First-principles data

Calculations on a single S adatom on bare TiC(100) with rev-vdW-DF2 (remark: not checked against measurements) yield an adatom binding energy relative to the free atom (negative = bound) of -4.469 eV.
With DFT (PBEsol), we obtain for an isolated Cr adatom on Re(0001) (remark: the same calculation in r2SCAN+rVV10 missed its lab check on metal adatoms; functionals disagree on its spin) an adatom binding energy relative to the free atom (negative = bound) of -3.399 eV.
Calculations on Zn/1T-PtSe2 monolayer (single adatom) with r²SCAN+rVV10 (remark: this method missed its lab check on metal adatoms) yield an adatom binding energy relative to the free atom (negative = bound) of -0.335 eV.
Calculations on an isolated Hf adatom on Rh(111) with r²SCAN+rVV10 (remark: this method missed its lab check on metal adatoms; the slab's magnetism may be an artefact) yield an adatom binding energy relative to the free atom (negative = bound) of -7.888 eV.
With HSE06+D3(BJ)//r²SCAN+rVV10, we obtain for a single S adatom on a WSe2 monolayer (remark: not checked against measurements) an adatom binding energy relative to the free atom (negative = bound) of -1.739 eV.
With r²SCAN+rVV10, we obtain for a lone Ni atom adsorbed on Ag(111) with both in-plane lattice constants expanded by 1.5% (remark: this method missed its lab check on metal adatoms) an adatom binding energy relative to the free atom (negative = bound) of -2.633 eV.
Calculations on a single H adatom on bare anatase TiO2(101) with rev-vdW-DF2 (remark: not checked against measurements) yield an adatom binding energy relative to the free atom (negative = bound) of -2.387 eV.
With r²SCAN+rVV10, we obtain for an isolated Ga adatom on Co(0001) (remark: this method missed its lab check on metal adatoms) an adatom binding energy relative to the free atom (negative = bound) of -3.453 eV.